Calculated properties

With LDA, we obtain for rutile niobium dioxide [P42/mnm] (lattice parameters set to MoO2 values) a calculated bandgap energy of 0.00 eV. In experiments on unstrained NbO2 (I41/a), the band gap is 0.88 eV. Calculations on tetragonal ordered Sc0.25In0.25Al0.5N [P-4m2] (+1.6% (001) biaxial strain) with PBEsol yield a calculated bandgap energy of 1.94 eV.